First-principles data

Task: estimate the MS-PBEl result for the (11-20) surface of ZrCo2P2 in P-3m1 (7.3 Å film) (remark: doubtful: it includes the strain energy of another functional's geometry).
Answer: surface energy γ 1.93 J m-2

Task: estimate the rMS-RPBEl result for the (100) surface of BaZn2AlSn in I4mm (4.6 Å film) (remark: doubtful: it includes the strain energy of another functional's geometry).
Answer: surface energy γ 0.69 J m-2

Q: What does DFT-PBEsol give for a H(O) center in anatase (TiO2) (H doping level: 12.5%) (remark: doubtful: the moment doesn't fit the electron count, so bands are partly filled on this k-mesh)?
A: The total magnetic moment per cell is 0.552 μB and the highest spin magnetic moment among all atomic sites is 0.133 μB.

Q: What does DFT-r2SCAN give for the (110) SrH4N2 surface in No. 141 (9.6 Å thick film)?
A: The conduction band minimum below the vacuum level is 1.54 eV.

Task: estimate the DFT-HSE06 result for the (100) V3Rh7 surface in No. 12 (13.3 Å thick film).
Answer: theoretical electronic band gap 0.00 eV

Q: What does DFT (LDA) give for Co2Ge in No. 129?
A: The magnetization M is 0.67 μB per atom.

Q: What does DFT-r2SCAN give for a H(O) center (site 2 of 3) in Ag6Mo2O7F3Cl in No. 156 (1/14 substitution)?
A: The total magnetic moment per cell is 1 μB and the highest spin magnetic moment among all atomic sites is 0.473 μB.

Task: estimate the TASK result for MAX-phase Zr2InN.
Answer: DOS within ~0.4 eV of E_F 0.368 states/eV per atom

Q: What does DFT (LDA) give for Ag2SbAsSe2 in Pmn21 (remark: doubtful: it includes the strain energy of another functional's geometry)?
A: The formation enthalpy is 0.06 eV atom⁻¹.

Q: What does HISS give for ordered Zr0.25Ti0.75Pd3 in No. 164?
A: The theoretical electronic band gap is 0.00 eV.

Task: estimate the DFT (LDA) result for Cd6Zn6S9TeSe2 in No. 157 (remark: doubtful: it includes the strain energy of another functional's geometry).
Answer: ΔH_mix relative to Cd2Zn2S3Se (P3m1) and Cd2Zn2S3Te (P3m1) -1.456 meV atom⁻¹

Task: estimate the HSE06@PBE result for tetragonal LiLuF4.
Answer: theoretical electronic band gap 10.29 eV
Measurements on it find a band gap of 10.4 eV (scheelite, single crystal).